Simulation summary

[DFT-PBE] wurtzite zinc(II) selenide(10-10) surface, 7.0 Å film: surface energy = 0.27 J/m2; vs experiment: ZnSe (F-43m): surface energy = 0.6 J/m² ((110) face, fracture energy, fracture experiments)
[DFT-r2SCAN] TiPtGe2 (Pmn21, no. 31): density of states within about 0.2 eV of the Fermi level = 0.372 states/eV per atom